| Formula | Symmetry | System | Theory | Remark | Result | expt. |
|---|---|---|---|---|---|---|
| m-HfO₂ | - | Fᵢ center, overall spin moment 1 μB when the defect charge is 0, 0 μB when it is -1, metastable arrangement when it is -1 | HSE06 | - | charge-state transition level (0/1-) referenced to the VBM 1.73 eV; charge-state transition level (0/1-) under the CBM 3.99 eV | - |
| zinc-blende SiGe | F-43m | vacancy of Ge, an ordered alloy, net spin 1 μB at charge -1 and 2 μB at charge -2 | DD-r²SCAN | the same atoms are lower as another defect; the spin is unsure | charge-state transition level (1-/2-) referenced to the VBM 0.78 eV; charge-state transition level (1-/2-) under the CBM 0.32 eV | - |
| zinc-blende ZnS | F-43m | Sn_Zn center, N↑ − N↓ equivalent to 1 μB at q = +1 and 0 μB at q = 0 | HISS | this method missed its lab check | charge-state transition level (1+/0) referenced to the VBM 2.16 eV; charge-state transition level (1+/0) under the CBM 1.76 eV | - |
| anatase TiO2 | I41/amd | F on O's site | HSE06 + a hydrogenic model with r²SCAN's band mass | the host's gap is unsure; this method missed its lab check | charge-state transition level (1+/0) referenced to the VBM 3.68 eV; charge-state transition level (1+/0) under the CBM 0.00 eV | - |
| tetragonal rutile SnO₂ | - | Kᵢ center | HSE06 + a hydrogenic model with r²SCAN's band mass | a lower state may be missing; the host's gap may be too narrow; this method missed its lab check | charge-state transition level (1+/0) referenced to the VBM 2.84 eV; charge-state transition level (1+/0) under the CBM 0.03 eV | - |
| a vacancy of W beside a vacancy of S in free-standing monolayer 2H-WS2 | - | - | dielectric-dependent range-separated hybrid r²SCAN | such values missed their lab check | charge-state transition level (1+/0) referenced to the VBM 0.23 eV; charge-state transition level (1+/0) under the CBM 2.70 eV; vacuum-aligned ε(+1/0) -6.20 eV; charge-state transition level (0/1-) referenced to the VBM 1.70 eV; charge-state transition level (0/1-) under the CBM 1.22 eV; vacuum-aligned ε(0/-1) -4.73 eV | - |
| Mn on Hf's site in free-standing monolayer 1T-HfS2 | - | - | r²SCAN+rVV10 + spin-orbit coupling | one charge is never the lowest in HSE06 (negative U); such values missed their lab check | charge-state transition level (2+/1+) referenced to the VBM 0.11 eV; charge-state transition level (2+/1+) under the CBM 1.46 eV; vacuum-aligned ε(+2/+1) -6.54 eV; charge-state transition level (1+/0) referenced to the VBM -1.33 eV; charge-state transition level (1+/0) under the CBM 2.89 eV; vacuum-aligned ε(+1/0) -7.97 eV | - |
| hexagonal BN | - | Ge_B center | HSE06 | the host's gap may be too narrow; this method missed its lab check | charge-state transition level (1+/0) referenced to the VBM 2.95 eV; charge-state transition level (1+/0) under the CBM 2.56 eV; charge-state transition level (0/1-) referenced to the VBM 3.35 eV; charge-state transition level (0/1-) under the CBM 2.17 eV | - |
| In substitutional at the Mo site of freestanding single-layer 2H-MoSe₂ | - | - | rev-vdW-DF2 | such values missed their lab check | charge-state transition level (1+/0) referenced to the VBM -0.07 eV; charge-state transition level (1+/0) under the CBM 1.57 eV; vacuum-aligned ε(+1/0) -5.61 eV; charge-state transition level (0/1-) referenced to the VBM 0.89 eV; charge-state transition level (0/1-) under the CBM 0.61 eV; vacuum-aligned ε(0/-1) -4.65 eV | - |
| ceria (CeO2) | Fm-3m | Sc on Ce's site | HSE06 | less sure for a partly filled d or f shell; r2SCAN misplaces the host's 4f levels; the host's gap may be too narrow; not checked against measurements | charge-state transition level (2+/1+) referenced to the VBM 1.07 eV; charge-state transition level (2+/1+) under the CBM 2.55 eV; charge-state transition level (1+/1-) referenced to the VBM 1.53 eV; charge-state transition level (1+/1-) under the CBM 2.09 eV | - |
| ferroelectric orthorhombic ZrO₂ | - | Ce_Zr center | HSE06 | less sure for a partly filled d or f shell; a charge may not be stable; the carriers may be the host's own; the host's gap may be too narrow; not checked against measurements | charge-state transition level (1-/3-) referenced to the VBM 5.27 eV; charge-state transition level (1-/3-) under the CBM 0.25 eV | - |
| substitutional N on the O site in amorphous In-Zn-O (In:Zn = 5:1) | - | on a fourfold-coordinated O site with Zn (1.97, 2.01 Å) and In (2.16, 2.18 Å) neighbors in the defect-free host | r2SCAN | a learned potential made the glass; not checked against measurements, and a related check on crystals missed; one site in one model; in a larger cell the conduction band may take its electrons | charge-state transition level (1+/1-) referenced to the VBM 0.47 eV | - |
| bixbyite In2O3 | Ia-3 | Se on O's site, in its lowest form at each charge | r2SCAN | not checked against measurements | charge-state transition level (2+/0) referenced to the VBM 0.94 eV; rate of change with pressure of ET − EV for the (+2/0) level -2 meV/GPa; rate of change with pressure of EC − ET for the (+2/0) level 35 meV/GPa | - |
| Si₂CN₄ | Aea2 | B_Si center | HSE06 | the host's gap may be too narrow; not checked against measurements | charge-state transition level (0/1-) referenced to the VBM 1.28 eV; charge-state transition level (0/1-) under the CBM 4.53 eV | - |
| zinc-blende AlAs | F-43m | Ruᵢ center | G₀W₀@r²SCAN + r²SCAN relaxation energies | a lower state may be missing; less sure for a partly filled d or f shell; not converged with the cell's size; not checked against measurements | charge-state transition level (2+/1+) referenced to the VBM 0.76 eV | - |
| cubic AlP | - | Sn_Al center | HSE06 + a hydrogenic model with r²SCAN's band mass | this method missed its lab check | charge-state transition level (1+/0) referenced to the VBM 2.23 eV; charge-state transition level (1+/0) under the CBM 0.05 eV | - |
| InAl₇N₈ | Cm | Cr_In center, atomically ordered alloy | r²SCAN with HSE06 band edges | less sure for a partly filled d or f shell; a charge may not be stable; an unsure finite-size correction; the host's gap may be too narrow; this method missed its lab check | charge-state transition level (3+/2+) referenced to the VBM 0.16 eV; charge-state transition level (3+/2+) under the CBM 4.37 eV | - |
| Se-substitutional As in freestanding ML 1T-PtSe₂ | - | - | r²SCAN+rVV10 | such values missed their lab check | charge-state transition level (1+/0) referenced to the VBM -0.11 eV; charge-state transition level (1+/0) under the CBM 1.69 eV; vacuum-aligned ε(+1/0) -6.06 eV; charge-state transition level (0/1-) referenced to the VBM 0.82 eV; charge-state transition level (0/1-) under the CBM 0.75 eV; vacuum-aligned ε(0/-1) -5.13 eV | - |
| zinc-blende InP | F-43m | Wᵢ center | HSE06 | a lower state may be missing; spin-orbit coupling matters here, and is left out; less sure for a partly filled d or f shell; this method missed its lab check | charge-state transition level (2+/1+) referenced to the VBM 0.88 eV; charge-state transition level (2+/1+) under the CBM 0.53 eV | - |
| added Y atom in a-Si₃N₄ | - | energetically preferred site of each cell, arithmetic mean over cells | DD-PBE0 on r²SCAN geometries | not checked against measurements; a learned potential made the glass; the guest binds to a flaw of the glass in some cells | charge-state transition level (3+/1+) referenced to the VBM 1.83 eV | - |
| β-Si3N4 | P63/m | Ge on Si's site next to a vacancy of N, on the N site with 3 Si neighbours at a mean 1.73 Å, net spin 0 μB at charge +1 and 1 μB at charge 0, in a metastable form at charge +1 | HSE06 | - | charge-state transition level (1+/0) referenced to the VBM 2.59 eV; charge-state transition level (1+/0) under the CBM 3.18 eV | - |
| A-type La₂O₃ | - | Si_O center, 2d site (4 La, 3 O neighbours, ⟨d⟩ = 2.60 Å) | r²SCAN with HSE06 band edges | r2SCAN misplaces the host's 4f levels; an unsure finite-size correction; the host's gap may be too narrow | charge-state transition level (6+/4+) referenced to the VBM 2.91 eV; charge-state transition level (6+/4+) under the CBM 2.37 eV | - |
| WO₃ | P2₁/c | Ru_W center | HSE06 | less sure for a partly filled d or f shell; a charge may not be stable; the host's gap is unsure | charge-state transition level (2+/1+) referenced to the VBM 0.72 eV; charge-state transition level (2+/1+) under the CBM 2.40 eV; charge-state transition level (1+/0) referenced to the VBM 0.95 eV; charge-state transition level (1+/0) under the CBM 2.17 eV | - |
| cubic AlSb | - | Zn_Al center | HSE06 | spin-orbit coupling matters here, and is left out; may be too deep; not checked against measurements | charge-state transition level (0/1-) referenced to the VBM 0.19 eV; charge-state transition level (0/1-) under the CBM 1.56 eV | AlSb (F-43m): defect level above the valence band = 33 meV (for Zn, acceptor, ionization energy) |
| 2H-AlN | - | Ruᵢ center | G₀W₀@r²SCAN + r²SCAN relaxation energies | a lower state may be missing; not converged with the cell's size; less sure for a partly filled d or f shell; the host's gap may be too narrow; not checked against measurements | charge-state transition level (1-/2-) referenced to the VBM 5.37 eV | - |
| wurtzite InN | P6₃mc | C_In center | HSE06 + a hydrogenic model with r²SCAN's band mass | an unsure finite-size correction; this method missed its lab check | charge-state transition level (1+/0) referenced to the VBM 0.68 eV; charge-state transition level (1+/0) under the CBM 0.00 eV | - |
| 3R-MoS₂ | R3m | Naᵢ center | DD-RSH-CAM + a hydrogenic model with r²SCAN's band mass | a lower state may be missing; this method missed its lab check | charge-state transition level (1+/0) referenced to the VBM 1.31 eV; charge-state transition level (1+/0) under the CBM 0.08 eV | - |
| B-Ta₂O₅ | - | Cr_Ta center | r²SCAN with HSE06 band edges | less sure for a partly filled d or f shell; a charge may not be stable; the host's gap is unsure; this method missed its lab check | charge-state transition level (0/1-) referenced to the VBM 2.04 eV; charge-state transition level (0/1-) under the CBM 2.70 eV; charge-state transition level (1-/2-) referenced to the VBM 2.26 eV; charge-state transition level (1-/2-) under the CBM 2.48 eV | - |
| YAl₃N₄ | Cm | La_Y center, atomically ordered alloy | DD-RSH-CAM | less sure for a partly filled d or f shell; a charge may not be stable; the carriers may be the host's own | charge-state transition level (2+/1+) referenced to the VBM 0.02 eV; charge-state transition level (2+/1+) under the CBM 4.25 eV | - |
| rhombohedral GeTe | - | Sn_Te center | DD-RSH-CAM + a hydrogenic model with r²SCAN's band mass | spin-orbit coupling matters here, and is left out; this method missed its lab check | charge-state transition level (0/1-) referenced to the VBM 0.00 eV; charge-state transition level (0/1-) under the CBM 0.55 eV; charge-state transition level (1-/2-) referenced to the VBM 0.00 eV; charge-state transition level (1-/2-) under the CBM 0.55 eV | - |
| hafnon (HfSiO₄) | - | Clᵢ center | r²SCAN with HSE06 band edges | a lower state may be missing; a charge may not be stable; the host's gap may be too narrow; the carriers probably lie mostly on the host's atoms | charge-state transition level (0/1-) referenced to the VBM 2.67 eV; charge-state transition level (0/1-) under the CBM 4.58 eV | - |
| quartz-type GeO₂ | - | Mgᵢ center | r²SCAN with HSE06 band edges | a lower state may be missing; the host's gap may be too narrow; the carriers probably lie mostly on the host's atoms | charge-state transition level (2+/0) referenced to the VBM 3.96 eV; charge-state transition level (2+/0) under the CBM 1.52 eV | - |